When the reaction SiMe3(NMe2) → SiMe3* + NMe2* (dissociative adsorption) on clean ZnO(10-10) (wurtzite) (surface cell area 1.34 nm²) is calculated with r2SCAN+rVV10, the net Bader charge of the reacting Zn atom at the saddle point is 1.26 e, the net Bader charge of the reacting O atom at the saddle point is -1.35 e, the net Bader charge of the reacting Si atom at the saddle point is 2.97 e and the net Bader charge of the reacting N atom at the saddle point is -1.36 e.